When GeMoO5 in Ima2 is calculated with r2SCAN, the formation energy from the elements is -1.9 eV atom⁻¹. When La3SbO3 in C2/m is calculated with r2SCANh, the formation energy from the elements is -3.1 eV atom⁻¹. We ran r2SCAN on IrAg in Pmmn and found that its total magnetic moment per atom is 0.0 Bohr magnetons per atom. We ran r2SCAN on Ti6Cr6Ge5Sb in P-62m and found that its shear modulus is 79 GPa and its Young's modulus E is 193 GPa. We ran a learned potential, on a structure that the potential relaxed and DFT didn't on NaBaAlWO6 in P4/nmm and found that its MLIP-relaxed volume (no DFT relaxation) is 11.45 Å^3/atom, its MLIP formation energy (MLIP-relaxed structure, no DFT relaxation) is -2.820 eV atom⁻¹ and its MLIP energy above competing phases (MLIP-relaxed structure, no DFT relaxation) is 69 meV per atom. When CaIn in Pm-3m is calculated with r2SCAN, the calculated density is 4.55 g/cm3, the cohesive energy is 2.82 eV atom⁻¹ and the D(E_F) is 0.425 per eV per atom. We ran HSE06 on Ca2AlF7 in Pnma and found that its computed lowest direct bandgap is 9.60 eV. When Ca3TiOS4 in P1 is calculated with r2SCAN, the computed bandgap is 0.8 eV. We ran PBEsol+DMFT at 600 K, paramagnetic on RuOs2O6 in Pnnm and found that its DFT+DMFT mass enhancement factor is 1.10, its DMFT electronic specific heat coefficient per formula unit is 22.3 mJ/(mol K²), its largest DMFT instantaneous on-site magnetic moment (z component) is 1.41 Bohr magnetons, its largest long-lived local moment of the paramagnet along a single axis from dynamical mean-field theory is 0.20 Bohr magnetons and its PM-state E_gap (DMFT) is 0.0 eV. We ran r2SCAN on BiPtRhIrO6 in C2 and found that its total magnetic moment per atom is 0.0 Bohr magnetons per atom. When AgScIr2O6 in P-1 is calculated with r2SCAN, the maximum local magnetic moment is 0.09 Bohr magnetons, the net magnetization is 0.01 T and the absolute DOS spin polarization at E_F is 4 %. When Al2Ti3O5 in P-1 is calculated with r2SCAN+U, the energy above the convex hull of competing phases is 85 meV per atom. When BaPbSn in P2_1/m is calculated with r2SCAN+rVV10, the bulk modulus B_0 is 37 GPa. When Pt9Si in C2/m is calculated with r2SCAN, the energy above the convex hull of competing phases is 4 meV per atom and the D(E_F) is 1.23 per eV per atom. We ran r2SCAN+U on Y2Ni2O5 in Pnma and found that its total magnetic moment per atom is 0.0 Bohr magnetons per atom. When AcS2 in P2_1/c is calculated with r2SCAN, the calculated density is 6.28 g/cm3, the energy above the convex hull of competing phases is -57 meV per atom and the cohesive energy is 5.30 eV atom⁻¹. We ran r2SCAN+U on SrMgHf2O6 in P2_1/m (without spin polarization) and found that its formation energy from the elements is -3.6 eV atom⁻¹. When Ni17Ge4Se4 in P4mm is calculated with r2SCAN+rVV10, the formation energy from the elements is -0.3 eV atom⁻¹. When Gd2Ni2O5 in Pnnm is calculated with r2SCAN+U, the average volume per atom is 12 Å^3/atom. We ran r2SCAN on LiI in Fm-3m and found that its total magnetic moment per atom is 0.0 Bohr magnetons per atom. We ran r2SCAN on Li10Rh2H7 in P3m1 and found that its computed bandgap is 0.0 eV. When Na4WO5 in P2_1/c is calculated with HSE06, the computed lowest direct bandgap is 5.16 eV and the computed E_g (with SOC) is 5.06 eV. We ran r2SCAN on SrLaCuN2 in Cmmm and found that its total magnetic moment per atom is 0.0 Bohr magnetons per atom. We ran r2SCAN+rVV10 on Y2PtP2S in P-3 and found that its formation energy from the elements is -1.5 eV atom⁻¹.